* AgGaO2 in I-42d, tetragonal: r²SCAN energy above hull 88 meV/atom, cohesive energy 4.18 eV/atom, density 6.43 g/cm³
* Mn5Co in P4/mmm, tetragonal: r²SCAN theoretical band gap 0.00 eV
* WSe6ICl6 in P-1, triclinic: HSE sizes of the largest moments within atomic spheres (W) 0.59 μB
* Y3Cu2Ga9 in Immm, orthorhombic: r²SCAN unscreened plasma energy of free electrons 4.26 eV, least unscreened plasma energy over polarisations 3.61 eV, lowest plasmon 14.49 eV, sunlight absorbed by an opaque piece 38 %, daylight through a 10 nm film 16 %, width of hyperbolic range 0.00 eV
* (NH4)4HgBr6 in P4/mnc, tetragonal: r2SCAN+rVV10 hole mass (in the ab plane) 6.9 m_e, hole mass (along c) 1.5 m_e
* K2TlPaF8 in I-4m2, tetragonal: r²SCAN volume 18.0 Å³ per atom
* LiSrN in Pnma: HSE theoretical band gap 1.63 eV
* Rb2BiPaO6 in Fm-3m: r²SCAN energy above hull 0.0 meV/atom, cohesive energy 5.05 eV/atom, density 7.41 g/cm³, formation energy with spin-orbit coupling -2.295 eV/atom
* Na5V2N5 in C2/m, monoclinic: HSE theoretical least direct gap 2.89 eV, theoretical band gap with spin-orbit coupling 2.54 eV
* BaLaAgTe3 in P21/m, monoclinic: r2SCAN+rVV10 bulk over shear modulus 1.90, longitudinal sound speed 3.16 km/s, transverse sound speed 1.75 km/s, mean sound speed 1.95 km/s, Debye temperature 177 K, minimum lattice thermal conductivity 0.34 W/(m K)
* PuSF in P4/nmm, tetragonal: r²SCAN site moments (Pu) 4.57 μB, site moments (S) -0.07 μB
* RbZn2AsH2 in Cmcm, orthorhombic: r²SCAN distance to the next valence band 0.36 eV
* LaIrGa in Pnma, orthorhombic, 193Ir Mössbauer spectrum: r²SCAN isomer shift against Ir metal (Ir) 1.19 mm/s
* LaCuPb in P63/mmc, hexagonal: r²SCAN unscreened plasma energy of free electrons 2.01 eV, least unscreened plasma energy over polarisations 1.40 eV, lowest plasmon 11.40 eV, sunlight absorbed by an opaque piece 49 %, daylight through a 10 nm film 31 %, width of hyperbolic range 0.00 eV
* C3H10ClNO3 in P212121, orthorhombic: r2SCAN+rVV10 electrons per atom (filled shells, N 2p) 3.9, band centre from the valence band top (filled shells, N 2p) -6.47 eV, electrons per atom (filled shells, Cl 3p) 5.6, band centre from the valence band top (filled shells, Cl 3p) -0.46 eV
* Y3VO5(OH)3 in P21/m, monoclinic: r2SCAN+U shear modulus 58.1 GPa, Young's modulus 151 GPa, Poisson ratio 0.30, density 4.59 g/cm³, hydrostatic bulk modulus 123 GPa, universal anisotropy index 0.46
* Li4PdSnO6 in C2, monoclinic: r2SCAN shifted to the HSE06 gap refractive index at 589 nm (perpendicular to the ab plane) 2.14, refractive index at 589 nm (along a) 2.25, refractive index at 589 nm (along b) 2.26
* KBiBeF6 in P21/m, monoclinic: r²SCAN mean Bader basin volume (K) 19.4 Å³, mean Bader basin volume (Bi) 15.8 Å³, mean Bader basin volume (Be) 1.3 Å³, mean Bader basin volume (F) 14.7 Å³
* HfMnAl2 in Cmcm: r²SCAN field gradient Vzz (Hf) -12.4 ×10²¹ V/m², field gradient's asymmetry (Hf) 0.18, quadrupole coupling size (Hf) 1007 MHz, highest NQR line (Hf) 215 MHz, field gradient Vzz (Mn) -3.92 ×10²¹ V/m², field gradient's asymmetry (Mn) 0.93
* AgMo2O2(PO4)(P2O7) in P21/c, monoclinic: r2SCAN+U bulk modulus 63 GPa
* K3AcNp2S6 in C2/m, monoclinic: r2SCAN+rVV10 shifted to the HSE06 gap refractive index at 589 nm (perpendicular to the ab plane) 2.16, refractive index at 589 nm (along b) 2.90, refractive index at 589 nm (along a) 2.92
* Ta8Co in I4/mmm, tetragonal: r²SCAN nearest neighbours (Ta–Co) 2.77 Å, nearest neighbours (Ta–Ta) 2.81 Å
* Sc5In2Bi in I4/mcm, tetragonal: r²SCAN mean interband ε2 from 800 to 2500 nm 30
* Cu2NbSe4 in P-42m: HSE theoretical band gap 0.00 eV
* Hf4GeC2As in P-6m2, hexagonal: r²SCAN mean Bader charge (Hf) 1.78 e, mean Bader charge (Ge) -1.20 e, mean Bader charge (C) -2.23 e, mean Bader charge (As) -1.45 e
* Mn2AsPO7 in Cm, monoclinic: r2SCAN+U shifted to the HSE06 gap refractive index at 589 nm (at 33° from c) 1.75, refractive index at 589 nm (along b) 1.78, refractive index at 589 nm (at 45° from a) 1.78
* C22H16Cd2N6O8 in P-1: HSE theoretical least direct gap 2.93 eV, theoretical band gap with spin-orbit coupling 2.81 eV
* Lu2Pt in Pnma, orthorhombic: r²SCAN permittivity at 633 nm (ε1) 3.6, permittivity at 633 nm (ε2) 18
* Ca2IrAl3 in P63/mmc, hexagonal: r²SCAN unscreened plasma energy of free electrons 3.32 eV, least unscreened plasma energy over polarisations 3.17 eV, lowest plasmon 14.32 eV, sunlight absorbed by an opaque piece 47 %, daylight through a 10 nm film 25 %, width of hyperbolic range 0.00 eV
* K2LiNpS4 in P2/m, monoclinic: r²SCAN electron density of states mass 7.5 m_e, effective density of conduction states at 300 K 5.1e+20 per cm³, distance to the next conduction band of its spin 0.01 eV, hole mass 3.2 m_e, hole density of states mass 6.3 m_e, effective density of valence states at 300 K 4e+20 per cm³
* Fe3Si in I4/mmm, tetragonal: r²SCAN states at the Fermi level 0.41 per eV per atom
* SrAsF5 in Pbcm, orthorhombic: r²SCAN energy above hull 28 meV/atom, cohesive energy 4.38 eV/atom, density 4.12 g/cm³